Computed values

r²SCAN+rVV10 run on TiWS2Te2 (space group P-6m2, No. 187), uniaxial [11-20] strain of +1% finished: a = 3.439 Å, c lattice constant = 13.06 Å, density = 6.796 g/cc, average nearest-neighbor distance = 2.591 Å, minimum first-shell coordination distance d_min of Te = 2.708 Å, distance from tellurium to the furthest atom in its first coordination sphere = 2.715 Å
DFT-r2SCAN run on CaMgSe2 (space group P4/mmm, No. 123), (100) in-plane biaxial strain of -0.5% finished: cell volume per atom = 23.4 Å³/atom
DFT-PBEsol run on ordered Mg0.6Zn0.4Te (space group I-4m2, No. 119), +2.25% uniaxial deformation along [001], cell otherwise fixed (remark: without LO-TO splitting) finished: highest-frequency Γ mode without LO–TO splitting = 290 cm-1
DFT-r2SCAN run on ordered Cd0.5Zn0.5S (space group R3m, No. 160) (remark: doubtful) finished: direction-averaged lattice contribution to the thermal conductivity at 300 K = 7.057 W/m-K, κ_ph ∥ c at 300 K = 5.534 W/m-K, average κ_L at 300 K (isotopically pure) = 7.292 W/m-K
DFT-HSE06 run on NbTa2Mo6 (space group P-31m) finished: electronic density of states near the Fermi level (within about 0.2 eV) = 0.407 states/eV per atom
PBEsol+D3 run on ordered Mg0.75Zn0.25S (space group Cmmm, No. 65) finished: E_f = -1.35 eV atom⁻¹
rVV10 run on As4Se3 (space group R-3m), at 6 GPa finished: cell volume per atom = 21.6 Å³/atom
DFT-r2SCAN run on D022 NbNi3, uniaxial [001] strain of +1% finished: a = 3.594 Å, c lattice constant = 7.489 Å, density = 9.233 g/cc, average nearest-neighbor distance = 2.542 Å, minimum first-shell coordination distance d_min of Ni = 2.542 Å, distance from nickel to the furthest atom in its first coordination sphere = 2.595 Å; vs lab value: unstrained NbNi3 (D022, I4/mmm): a = 3.62, c = 7.41 Å
DFT-HSE06 run on SrCu4Sb2 (space group R-3m), on the lattice of SrCu4As2 finished: calculated electronic band gap = 0.00 eV
DFT-PBEsol run on Ca2NiPtGa (space group Imm2, No. 44), at a pressure of 3 GPa finished: cell volume per atom = 19.0 Å³/atom
DFT-r2SCAN run on Y2CuGa (space group Fm-3m, No. 225) finished: elastic stiffness coefficient c44 = 44.79 GPa, Poisson's ratio from the Hill-averaged bulk and shear moduli = 0.271, longitudinal sound velocity v_l (polycrystalline) = 4.642 km s⁻¹, polycrystalline shear wave velocity = 2.601 km s⁻¹, Θ_D (elastic) = 307.6 K
DFT-r2SCAN run on ordered Ga0.25Al0.75N (space group R-3m, No. 166) finished: a = 2.887 Å, c lattice constant = 28.31 Å, density = 5.039 g/cc, average nearest-neighbor distance = 2.033 Å, minimum first-shell coordination distance d_min of Al = 2.021 Å, distance from aluminum to the furthest atom in its first coordination sphere = 2.032 Å